According to r2SCAN molecular dynamics, the recoil ejection of AlF from the surface of rearranged form of amorphous Al2O3 with F, then modified (O replaced by 2 F: 1.8 per nm²) (13.15 eV kick of the AlF group as a whole away from the surface along its normal, attached through 1 Al-O and 3 Al-F bonds, Al 1.46 Å below the topmost atom, 1.11 nm² cell at 0 K, one trajectory, fragment = kicked atoms with any co-departing ligands, minus dropped ones) (remark: a learned potential made the glass) has a rise of the departing fragment (at 7.32 fs) of 0.53 Å, a rise of the departing fragment (at 15.04 fs) of 1.03 Å, a rise of the departing fragment (at 23.94 fs) of 1.51 Å, a rise of the departing fragment (at 38.11 fs) of 2.07 Å, a rise of the departing fragment (at 55.69 fs) of 2.53 Å and a rise of the departing fragment (at 76.81 fs) of 3.04 Å.

According to r2SCAN molecular dynamics, the recoil ejection of HfCl from the surface of originally bare monoclinic HfO$_{2}$($\bar{1}$11) on which O has been replaced by 2 Cl at 1.5 per nm² (collective outward surface-normal recoil of 24.13 eV on HfCl with its co-shared ligands, 6 Hf-O, 1 Hf-Cl and 1 Cl-Hf substrate bonds, Hf 2.49 Å below the highest atom, 1.31 nm² cell, 0 K, one trajectory, ejecta = kicked atoms and ligands that came along, less those that separated) has a rise of the departing fragment (at 96.6 fs) of 3.54 Å, a rise of the departing fragment (at 115.99 fs) of 4.02 Å, a rise of the departing fragment (at 138.43 fs) of 4.52 Å, a rise of the departing fragment (at 164.83 fs) of 5.05 Å, a rise of the departing fragment (at 191.07 fs) of 5.53 Å and a rise of the departing fragment (at 219.35 fs) of 6.05 Å.